Compound & Functional & Remark & Thermochemical threshold energy at 0 K [eV] \\
\hline
gas-phase dissociative ionization e⁻ + SbH2(OSiMe3) → SbH2⁺ + OSiMe3 + 2 e⁻ & B2GP-PLYP-D3(BJ)//ωB97X-D3(BJ) & not checked against measurements & 12.11 \\